The Si_Hf–Si_Hf center in baddeleyite-type HfO₂ (charge -1, spin 1/2, about C1 symmetry, nucleus: O with 1 Si at 1.70 Å and 2 Hf at 2.11 to 2.15 Å, 1.7 Å from the atom with the most spin) was studied in r2SCAN on HSE06 geometries (remark: this charge is never the stable one; in a test radical the isotropic part was over 25% off the all-electron value), where its Fermi contact hyperfine coupling a_iso of ¹⁷O equals -31.5 MHz and its ¹⁷O anisotropic hfi parameter (A∥ − a)/2 equals -8.07 MHz.